DFT results

Compound, Case, Theory, Rh–N distance (bond broken in the reaction) [Å], Mayer bond order of the Rh–N bond broken in the reaction, Zn–C distance (bond broken in the reaction) [Å], Mayer bond order of the Zn–C bond broken in the reaction, Rhodium–carbon distance for the bond that the reaction forms [Å], Rhodium-carbon bond order from Mayer analysis for the bond that the reaction forms
the reactant complex of the gas-phase ligand exchange Rh(Me-amd)(CO)2 + Zn(C2H5)2 → Rh(C2H5)(CO)2 + Zn(Me-amd)(C2H5), "singlet; Me-amd: N,N'-dimethylacetamidinate", ωB97X-D3(BJ), 2.06, 0.77, 1.99, 0.97, 3.77, 0.00